Simulation summary

r2SCAN run on tetragonal GaCa5Si2 in No. 140 (remark: metallic, and in good metals electrons carry most of the heat) finished: K/μ = 1.47, longitudinal acoustic velocity = 5.51 km/s, transverse sound velocity = 3.29 km/s, Debye sound velocity vD = 3.64 km/s, Debye characteristic temperature = 358 K, κ_min = 0.73 W/(m K)
r2SCAN run on NbRh4In3 in I4/mmm (remark: metallic, and in good metals electrons carry most of the heat) finished: K/μ = 2.50, longitudinal acoustic velocity = 5.10 km/s, transverse sound velocity = 2.60 km/s, Debye sound velocity vD = 2.92 km/s, Debye characteristic temperature = 342 K, κ_min = 0.89 W/(m K)
r2SCAN run on orthorhombic Mn4Ti3Si4 in No. 71 (remark: metallic, and in good metals electrons carry most of the heat) finished: K/μ = 1.56, longitudinal acoustic velocity = 7.09 km/s, transverse sound velocity = 4.17 km/s, Debye sound velocity vD = 4.62 km/s, Debye characteristic temperature = 573 K, κ_min = 1.5 W/(m K)
r2SCAN run on monoclinic Al14Ca11O32 in No. 5 finished: K/μ = 1.92, longitudinal acoustic velocity = 8.05 km/s, transverse sound velocity = 4.47 km/s, Debye sound velocity vD = 4.97 km/s, Debye characteristic temperature = 599 K, κ_min = 1.5 W/(m K)